Calculated properties

HSE06 (relaxed in HSE06) + transition-state theory with r²SCAN prefactors predicts that interstitial H in amorphous In-Ga-Zn oxide (In:Ga:Zn = 1:3:2) (remark: a learned potential made the glass; the activation energy is too high, to judge by measurements) has a sample-to-sample standard deviation of the diffusion activation energy, charge +1, 100–400 °C of 0.16 eV.
HSE06 (relaxed in HSE06) + transition-state theory with r²SCAN prefactors predicts that hydrogen interstitial (H_i) in amorphous In-Sn oxide with In:Sn = 9:1 (remark: a learned potential made the glass; the activation energy is too high, to judge by measurements on In-Ga-Zn oxides) has a sample-to-sample standard deviation of the diffusion activation energy, charge +1, 100–400 °C of 0.18 eV.